Computed values

With r²SCAN+U, we obtain for TlCoCl3 in P63/mmc, #194 a total magnetic moment per atom of 0.00 μB/atom. Calculations on BaSc2Sb2 in I4/mmm, #139 with r²SCAN+rVV10 yield a total magnetic moment per atom of 0.36 μB/atom. Calculations on Mg6ZnCrO8 in P4/mmm, #123 with r²SCAN+U yield a total magnetic moment per atom of 0.00 μB/atom. Calculations on SrNiRuAs2 in I-4m2, #119 with r2SCAN yield a total magnetic moment per atom of 0.10 μB/atom. Calculations on ScHf2Co9 in R-3m, #166 with r2SCAN yield a total magnetic moment per atom of 0.97 μB/atom. Calculations on NaAg2SnCl8 in P2/m with r²SCAN+rVV10 yield a total magnetic moment per atom of 0.00 μB/atom. With r2SCAN, we obtain for Cr2TiTe4 in Cm, #8 a total magnetic moment per atom of 1.14 μB/atom. Calculations on HfFe5B2 in Immm with r2SCAN yield a total magnetic moment per atom of 1.35 μB/atom. Calculations on La2CuIn in Fm-3m, #225 with r2SCAN yield a total magnetic moment per atom of 0.06 μB/atom. With r2SCAN, we obtain for Sr28In11 in Imm2, #44 a total magnetic moment per atom of 0.03 μB/atom. With r2SCAN, we obtain for Zr6Co5Ru in Cmmm, #65 a total magnetic moment per atom of 0.43 μB/atom. Calculations on YCo2Al2B in P4/mmm, #123 with r2SCAN yield a total magnetic moment per atom of 0.21 μB/atom. Calculations on LiTlReBr6 in P-31c, #163 with r²SCAN+rVV10 yield a total magnetic moment per atom of 0.00 μB/atom. Calculations on Li2CaPuS4 in I-4m2, #119 with r2SCAN yield a total magnetic moment per atom of 0.00 μB/atom. Calculations on Ce4NpO10 in I4/mmm with r2SCAN yield a total magnetic moment per atom of 0.20 μB/atom. With r²SCAN+U, we obtain for Fr2RbCrF6 in Fm-3m, #225 a total magnetic moment per atom of 0.30 μB/atom.